Simulation summary

[DFT-HSE06] hydrogen interstitial near the interface between monoclinic HfO2(001) and amorphous SiO2, 0.6 Å into the monoclinic HfO2 from interface 2, bonded to 1 O at charge +2, bonded to 1 Hf + 1 Si at charge -1 (remark: one site in one model; a lower state of another sort isn't counted; the H stays a proton, with its electrons on the stack's own atoms; its depth differs with its charge; this method missed its lab check): Hubbard U of the defect level, U_eff, with q = +1 as the middle charge state = 5.47 eV, Hubbard U of the defect level, U_eff, with q = 0 as the middle charge state = -1.88 eV
[HSE06 (relaxed in HSE06)] interstitial O in a non-crystalline In-Ga-Zn mixed oxide (In:Ga:Zn = 1:1:4 by moles of metal), at a site where it rests at charge 0 as a peroxide ion, with O bonded to Zn at 1.94 Å, Zn at 1.94 Å, In at 2.54 Å, and O bonded to In at 2.12 Å, Zn at 2.21 Å (remark: a learned potential made the glass; not checked against measurements, and a related check on crystals missed; one site in one model; a lower form of another sort isn't counted): effective U parameter (correlation energy) = -1.04 eV